Calculated properties

hcp titanium, +4.5% uniaxial strain along [11-20], other dimensions held / DFT-r2SCAN / density of states within about 0.2 eV of the Fermi energy 0.965 states/eV per atom / average band velocity magnitude at E_F 3.072 10⁵ m/s